[r2SCAN meta-GGA] Mg2HgS3 (Cmc2_1, #36), temperature: 300: lattice thermal conductivity in its best direction at 300 K by the Boltzmann equation in r2SCAN = 3.11 W/(m K), mean lattice thermal conductivity with one isotope of each element at 300 K by the Boltzmann equation in r2SCAN = 2.36 W/(m K), share of the heat-carrying phonons' scattering that is by four-phonon collisions at 300 K by the Boltzmann equation in r2SCAN = 26.0 %, free path beyond which half of the heat is carried at 300 K by the Boltzmann equation in r2SCAN = 12.1 nm, lattice thermal conductivity along a at 300 K by the Boltzmann equation in r2SCAN = 1.82 W/(m K), lattice thermal conductivity along b at 300 K by the Boltzmann equation in r2SCAN = 2.00 W/(m K)
[MPB, on r2SCAN with the gap of HSE06] Cu2MgSiTe4 (I-42m): least pitch of two waveguides at 1550 nm = 1242 nm
[r2SCAN meta-GGA] Y2ZnS4 (Pnma): energy of formation = -2.0 eV/atom
[r2SCAN meta-GGA] full-Heusler Co2MnGe, (111)-oriented surface: surface energy = 2.4 J/m2
[perturbation theory (r2SCAN)] AgIn3P2Te2 (P-4m2, #115): electronic permittivity, as AMSET was given it = 10.4
[G0W0@PBEsol] Co2MnSn (Fm-3m): lifetime of electrons at 2 eV by G0W0 from PBEsol = 4.7 fs, inelastic mean free path of electrons at 2 eV by G0W0 from PBEsol = 1.9 nm, inelastic mean free path of electrons at 5 eV by G0W0 from PBEsol = 1.2 nm, lifetime of holes at 2 eV by G0W0 from PBEsol = 3.3 fs, inelastic mean free path of holes at 2 eV by G0W0 from PBEsol = 0.5 nm, ratio of majority to minority electrons' paths at 2 eV by G0W0 from PBEsol = 6.6
[r2SCAN+rVV10] ordered chalcopyrite ZnSnP2, gap: HSE06, wavelength: 589, thickness: 500: computed Kane energy of the transition across the least direct gap = 12.62 eV
[r2SCAN meta-GGA] β-USi2, (10-11)-oriented surface: surface energy = 1.1 J/m2
[r2SCAN meta-GGA] D023 MnPd3 (I4/mmm, #139): energy of formation = -0.4 eV/atom
[HSE06 hybrid DFT] RbNaTiO3 (C2/c, #15): energy of formation = -2.5 eV/atom
[r2SCAN, harmonic] Cu2ZnSiSe2S2 (C2, #5), element: Zn: root-mean-square displacement of Zn along one axis at 298 K by r2SCAN = 0.110 Å
[r2SCAN+rVV10] Ba4Bi2O (I4mm, #107): volume = 37 Å³/atom